{"formula": "Mo2VReTe8", "sg": "Imm2", "case": "+1% biaxial strain in the (010) plane", "xc": "r2SCAN+rVV10", "distance from rhenium to the furthest atom in its first coordination sphere [Å]": 2.701, "strain perpendicular to the (010) plane [%]": -0.558}